m-HfO2, (Cu_i + Lu_Hf) complex, charge +1, spin 1/2, about C1 symmetry, nucleus: O with 1 Cu at 1.90 Å, 2 Hf at 2.13 to 2.15 Å and 1 Lu at 2.28 Å, 1.9 Å from the atom with the most spin / PBEsol on HSE06 geometries / isotropic hyperfine parameter a for ¹⁷O: -24.7 MHz / ¹⁷O anisotropic hfi parameter (A∥ − a)/2: -18.7 MHz / nuclear quadrupole coupling constant of ¹⁷O: -4.15 MHz / integrated spin magnetization in the atom's Voronoi volume: 0.112 electrons
gallium zinc oxide (amorphous, 1 Ga per 1 Zn), O atom (neighbours Ga at 1.85 Å (which has 4 O), Ga at 1.90 Å (4 O), Ga at 1.93 Å (3 O); 3.18 Å from the defect) at an O vacancy holding one H (charge 0; as H on metal; the missing O was bonded to 1 Ga and 3 Zn; nearest metals Zn at 1.8 Å, Zn at 1.9 Å, Ga at 1.9 Å, Ga at 2.9 Å and Zn at 3.0 Å) / HSE06 on r2SCAN geometries (remark: a learned potential made the glass; it may ionize in a larger cell; this form is never the stable one in HSE06) / s-projected atomic spin population (PAW sphere): 0.013 electrons / p-electron spin moment of the atom within its PAW sphere: 0.038 electrons
α-GeSe (space group Pnma), P on Se's site / DD-RSH-CAM (remark: may be too deep; this method missed its lab check) / transition level ε(-1/0) measured from the VBM: 0.09 eV
[Cr(NO3)(OH)(H2O)4]⁺ in aqueous solution, octahedral, quartet, ligand bound by 1 O; ligand, in any protonation state: nitrate / B3LYP-D4/C-PCM with 12 explicit outer waters / mean Cr–O_ligand bond distance: 2.051 Å / average Cr–OH bond length: 1.916 Å / mean bond length ⟨Cr–Ow⟩: 2.012 Å / number of solute–outer water hydrogen bonds with the solute as donor: 8 / number of H-bonds accepted from outer-shell waters: 4
interstitial Cu inside the layer in free-standing monolayer 1T-PtSe2 / dielectric-dependent range-separated hybrid r2SCAN (remark: the same atoms are lower as another defect; such values missed their lab check) / transition level ε(0/+1) measured from the VBM: 0.40 eV / transition level ε(0/+1) measured down from the CBM: 2.08 eV / position of the +1/0 defect transition level relative to E_vac: -6.04 eV / transition level ε(-1/0) measured from the VBM: 1.44 eV / transition level ε(-1/0) measured down from the CBM: 1.03 eV / position of the 0/-1 defect transition level relative to E_vac: -5.00 eV
indium gallium oxide (amorphous, 2 In per 1 Ga), In atom (bonded to 5 O; to 6 O without the defect; 1.98 Å from the defect) at an O vacancy with one H 4.3 Å away (charge -1; as H on metal; the missing O was bonded to 2 In and 1 Ga; the metals nearest to the vacant site are In at 1.8 Å, In at 2.0 Å, In at 2.2 Å, In at 2.3 Å and In at 3.8 Å) / HSE06 on r2SCAN geometries (remark: such values missed their lab check, which had only other elements; a learned potential made the glass; it may ionize in a larger cell; metals trap two of the electrons, and in HSE06 such forms are almost never as stable as charge +1) / ¹¹⁵In C_Q: -162 MHz
cubic Y2O3 (space group Ia-3, cubic), Fe_Y, charge 0, spin 5/2, on the Y site with 6 O at a mean 2.28 Å, about S6 symmetry, nucleus: Fe with 6 O at 2.12 to 2.13 Å, part of the defect and with the most spin / hybrid DFT (HSE06) (remark: transition-metal guests' couplings missed their lab check; the orbital term is left out, and may be large) / ⁵⁷Fe hyperfine principal value of smallest magnitude: -21.0 MHz / ⁵⁷Fe hyperfine principal value of intermediate magnitude: -21.0 MHz / ⁵⁷Fe hyperfine A-tensor principal value (largest in magnitude): -21.2 MHz / core contribution to A_iso(⁵⁷Fe): -30.3 MHz
MgAl2O4 (space group Fd-3m, cubic), spinel structure, in shear on (111) along [-1-12], other stresses relaxed / HSE06 on r2SCAN geometries (remark: the same calculation in r2SCAN missed its lab check; in r2SCAN an instability sets in before the peak) / theoretical shear strength estimated at the r2SCAN peak-stress strain: 20.5 GPa
ordered In0.5Al0.5P (space group P-4m2, tetragonal), Ir_Al / DD-RSH-CAM / nearest-neighbour distance dNN of Ir (neighbour: P), charge -1: 2.31 Å / Ir displacement from the ideal lattice site, charge state -1: 0.22 Å / nearest-neighbour distance dNN of Ir (neighbour: P), charge -2: 2.31 Å / Ir displacement from the ideal lattice site, charge state -2: 0.23 Å
NH2/OH/NH-terminated a-Si2N2O (1.7, 3.4 and 3.4 groups/nm², respectively), etch step (*NH)(*O)Si(OH)2 + H2O(g) → (*NH)Si(OH)3 + *OH (H2O breaking the Si-O back bond, with a neighbouring group of the surface as the proton's relay; once the site has reacted with 1 H2O), at the Si that starts bonded to O at 1.62, O at 1.63, O at 1.66 and N at 1.71 Å, whose 1.66 Å bond breaks, 1.18 nm² cell / RPBE//r2SCAN+rVV10 (remark: not checked against measurements; its edge-sharing tetrahedra may be unusually reactive; one patch of a glass that a learned potential made; one site of one small amorphous model; the surface is metastable, as it has a lower form) / E_rxn (product minus isolated reactants): 0.62 eV
pristine MgO (100) facet, F atom (bonded to 5 Mg of the surface) of the adsorbed product of the step WF6 → WF5* + F*, coverage 0.71 per nm² / r2SCAN ΔSCF on r2SCAN+rVV10 geometries (remark: its lab check passed, but had no case like this; the product may have lower forms) / binding energy Eb of the fluorine 1s level with respect to the vacuum level of the surface without adsorbates (calibrated to one measured line): 690.34 eV
AlHI2 adsorbed on Al/Cu-terminated η2-CuAl(001) (axes b < c < a) / RPBE//rev-vdW-DF2 (remark: the same calculation in rev-vdW-DF2 missed its lab check on binding energies) / G_ads (harmonic), 10 Pa, 200 °C: -0.12 eV / G_ads (harmonic), 10 Pa, 300 °C: 0.15 eV / G_ads (harmonic), 10 Pa, 400 °C: 0.42 eV
GaAl3P4 (space group P-43m), Cr on Al's site, an ordered alloy / r2SCAN with HSE06 band edges (remark: this method missed its lab check) / upper limit of the stable charge-state range: 1 e
breaking of the Ga-O bond in a cluster model of Ga2O3, Ga(OH)2(H2O)-OGa(OH)2(H2O), on reaction with HCl in the aqueous phase, 3 further explicit waters, etchant at 1 mol/L, its parts already together, a path on which the metal first binds the new group / r2SCAN-D4/SMD//B3LYP-D4 (remark: this method missed its lab check; includes the metal's uptake of water; the metal may hold too few waters; forms with a further bridge, which can be much lower, were left out) / ΔG of the reactant complex vs. separated reactants (25 °C): -45.4 kJ mol⁻¹ / ΔG at 25 °C from the separated reactants to the first transition state (Ga–Cl bond formation with hydrogen transfer): -41.3 kJ mol⁻¹ / relative Gibbs energy of the post-reaction complex (25 °C, separated reactants as zero): -43.7 kJ mol⁻¹
the first intermediate in the aqueous cleavage of the Si-Ge bond of Si(GeH3)(OH)2-GeH3 (a cluster model of SiGe) by OH⁻, no further explicit waters, etchant at 1 mol/L, associative path; at this point: adduct / ωB97M-V/SMD//B3LYP-D4 / Si-Ge Wiberg bond order (bond to the leaving group): 0.60 / IAO atomic charge at the Si centre: 1.38 e / q_IAO(leaving Ge): -0.10 e
ferroelectric LiNbO3 (space group R3c, rhombohedral), Bi_Nb / hybrid DFT (HSE06) / minimum stable charge state: -2 e
reaction SiH3CH3* → CH3* + SiH3* on Ni-terminated δ-Ni2Si(100) (axes b < a < c) precovered with 2.9 PF3 per nm², 1.05 nm² cell / rev-vdW-DF2 (remark: this method missed its lab check on clean surfaces' barriers; the barrier may be too high, as the path starts above the reactants' lowest state; the layer rearranges into a higher form than its reference, and a lower one may exist; the clean surface's value is doubtful) / ΔEa,app (covered − clean), with gas-phase reference states: 0.49 eV
H_O (one H on an O site) in amorphous In-Ga-Sn oxide with In:Ga:Sn = 4:1:1, mean over sites / r2SCAN + transition-state theory (remark: a learned potential made the glass; not checked against measurements; in r2SCAN it would probably ionise first at some sites) / log10 of the hop rate (s⁻¹) for the lowest-barrier jump of metal-bound H to form a hydroxyl, charge state +1, 100 °C: 0.5 / log10 of the hop rate (s⁻¹) for the lowest-barrier jump of metal-bound H to form a hydroxyl, charge state +1, 250 °C: 4.1 / log10 of the hop rate (s⁻¹) for the lowest-barrier jump of metal-bound H to form a hydroxyl, charge state +1, 400 °C: 6.1
clean Cu(111) surface, C atom (bonded to 3 H and N; one of 4 alike) of intact adsorbed SiH2(NMe2)2, coverage 1.14 per nm² / RPBE ΔSCF on r2SCAN+rVV10 geometries (remark: its lab check passed, but had no case like this; the hole is probably overscreened in this small cell) / EB(C 1s) (EF = 0, calibrated to one experimental line): 285.97 eV
amorphous InGaZnO_x (In/Ga/Zn molar ratio 5/1/3), O atom (bonded to 1 In, 1 Ga and 2 Zn at 1.88 to 2.25 Å), defect-free, quenched sample 6 / HSE06 on r2SCAN geometries (remark: such values missed their lab check; a learned potential made the glass) / ¹⁷O quadrupole coupling constant (C_Q): -2.79 MHz
alpha-cristobalite SiO2 (101) surface, single silanol coverage 4.9 /nm², reaction O-Ni(acac)* + HCOOH → O-Ni(O2CH)* + Hacac (co-reactant's ligand exchange; following O-H* + Ni(acac)2 → O-Ni(acac)* + Hacac; the grafted Ni is bonded to one O and one OH of the surface), 1.63 nm² cell / ωB97M-V//r2SCAN+rVV10 (remark: not checked against measurements) / adsorption energy before reaction (negative if bound): -1.16 eV / energy change on going from the separated reactants to the separated products: 0.79 eV / best-site reaction energy including product desorption, from separated reactants to separated products (best of the sites found): 0.55 eV / energy of reaction from isolated reactants to adsorbed products, before any product desorbs: -0.45 eV / product desorption energy: 1.24 eV
H-transfer step from adsorbed CH2CHCH(CH2)O to the Rh(100) surface, CH2CHCH(CH2)O* → CH2CCH(CH2)O* + H* / harmonic transition-state theory on rev-vdW-DF2 (remark: this method missed its lab check on barriers) / decadic logarithm of the forward rate coefficient in s⁻¹ at 200 °C: 6.5 / decadic logarithm of the forward rate coefficient in s⁻¹ at 300 °C: 7.7 / decadic logarithm of the forward rate coefficient in s⁻¹ at 400 °C: 8.6 / log10 of the reverse rate coefficient in s⁻¹ per surface site at 300 °C, for unit coverages of the reacting species: 7.6
silicon vacancy defect at the (11-20)-oriented surface of Fe2P-type Pd2Si terminated by palladium atoms, ideal cut, lowest-energy termination / DFT (PBEsol) (remark: the same calculation in r2SCAN missed its lab check on pure metals' adatoms; its lowest form is Pd vacancy plus Pd on Si's site; a lower path may exist; this ideal face wouldn't be stable in equilibrium; the crystal distorts easily, so it may depend on the cell) / activation energy for migration along [001]: 0.74 eV / Q∥ (E_f + Em) for diffusion parallel to [001], stoichiometric crystal at 300 °C: 1.86 eV / energy barrier for migration parallel to [001] from the lowest metastable minimum on the path: 0.64 eV / TS energy along [001] relative to the unreconstructed defect: 0.68 eV / diffusion barrier Em perpendicular to [001]: 1.19 eV / activation energy for diffusion perpendicular to [001] (formation + migration), stoichiometric crystal at 300 °C: 2.31 eV
amorphous Si46N32C26H28 (SiCN:H, [H] = 21 at.%), reaction Si-H + HBr → Si-Br + H2 of one molecule with one Si-H bond, at one 1.49 Å bond picked for a low transition state, with the attacked Si bonded to 1 H and 3 C, and the leaving H to 1 Si / transition-state theory on r2SCAN+rVV10 (remark: not checked against measurements; the glass is a bond-switching model; this glass's gap and easiest reactions may be those of defects; may be several orders of magnitude too high; no tunnelling or back reaction) / log10 of the rate constant in s⁻¹ from the pre-reaction complex at 25 °C: 0.8 / common logarithm of the rate per bond in s⁻¹ at sorption equilibrium with 1 bar of gas at 25 °C: -4.3
RhSi (space group Pnma, orthorhombic), Mn_i / RPBE on r2SCAN geometries / μ(Mn): 2.15 μB
hydrogen-terminated silicon (111) surface with a single hydrogen atom on every outermost silicon atom, ordered monolayer of the alkene C13H27N (Si-H* + R-CH=CH2 → Si-CH2CH2R*, R = 11-aminoundecyl), 5.21 molecules per nm², 2 per cell / r2SCAN+rVV10 on rev-vdW-DF2 geometries (remark: this kind of calculation missed its lab check; such changes were mostly too negative) / work function shift relative to the uncoated surface, from the vacuum potential step in the absence of band bending: -1.70 eV
zinc-blende Si0.5Ge0.5, (O_i + Sb_Si) complex, an ordered alloy, charge -1, Cs symmetry, local vibrational mode: the highest of 8, an asymmetric Si-O-Si stretch / DFT (r2SCAN) / kinetic energy distribution (KED) fraction for the O atom in the defect: 0.82 / higher of the kinetic energy distribution (KED) fractions for the 2 silicon atoms 1.75 Å from the defect's oxygen: 0.09 / lower of the kinetic energy distribution (KED) fractions for the 2 silicon atoms 1.75 Å from the defect's oxygen: 0.08 / angular deviation from ⟨110⟩ of the motion of the oxygen atom in the defect: 0 °
CH3OH adsorbed on Mo(321) precovered with 2.4 (Cp) per nm², 1.67 nm² cell / rev-vdW-DF2 (remark: the layer has a lower arrangement that the search missed) / shortest O–Mo bond length between adsorbate and surface: 2.43 Å / length of the C–H bond in the adsorbed state: 1.10 Å / length of the C–O bond in the adsorbed state: 1.45 Å / length of the O–H bond in the adsorbed state: 1.01 Å
α-GaN, (S_N + Fe_Ga) complex, charge +1, spin 5/2, about C3v symmetry, nucleus: Ga with 3 N at 1.91 Å and 1 S at 2.26 Å, 3.75 Å from the atom with the most spin, mean of 3 alike / hybrid DFT (HSE06) (remark: the isotropic part lacks core polarization) / ⁶⁹Ga isotropic hyperfine coupling: -2.16 MHz / dipolar hyperfine coupling T(⁶⁹Ga) (A∥ = A_iso + 2T): 0.61 MHz
gaseous AlMe2(dmae), name: (2-dimethylaminoethoxo)dimethylaluminium / G0W0@ωB97X-D3(BJ)//ωB97X-D3(BJ) (remark: not checked against measurements) / EB of occupied level 14 (numbered from the HOMO, degenerate levels grouped): 16.7 eV / EB of occupied level 15 (numbered from the HOMO, degenerate levels grouped): 17.4 eV / EB of occupied level 16 (numbered from the HOMO, degenerate levels grouped): 19.8 eV / EB of occupied level 17 (numbered from the HOMO, degenerate levels grouped): 21.2 eV / EB of occupied level 18 (numbered from the HOMO, degenerate levels grouped): 21.6 eV / EB of occupied level 19 (numbered from the HOMO, degenerate levels grouped): 23.9 eV
bare θ-TaN(0001), ending in Ta, Mo atom (in F4Mo; bonded to 4 F, and to Ta of the surface) of reacted MoF6 (split into F4Mo (on Ta) and 2 × F (on Ta)), coverage 1.12 per nm² / PBEsol ΔSCF on r2SCAN+rVV10 geometries (remark: its lab check passed, but had no case like this; the surface is metastable, as it has a lower form; its calibration, in a metal, may not carry over; other products may be lower; less sure for a transition metal in a compound) / EB(Mo 3d5/2) (EF = 0, calibrated to one experimental line): 229.06 eV
monoclinic ZrO2 (space group P21/c), C on O's site next to Mg on Zr's site, charge 0, spin 1, on the O site with 3 Zr at a mean 2.09 Å, about C1 symmetry, nucleus: O with 1 C at 1.32 Å, 1 Mg at 2.16 Å and 2 Zr at 2.21 to 2.75 Å, 1.32 Å from the atom with the most spin / hybrid DFT (HSE06) / isotropic hyperfine parameter a for ¹⁷O: -13.5 MHz / ¹⁷O anisotropic hfi parameter (A∥ − a)/2: 12.4 MHz / nuclear quadrupole coupling constant of ¹⁷O: -5.54 MHz / EFG asymmetry parameter η: 0.43 / integrated spin magnetization in the atom's Voronoi volume: 0.285 electrons / s-projected spin magnetization within the atom's PAW sphere: 0.004 electrons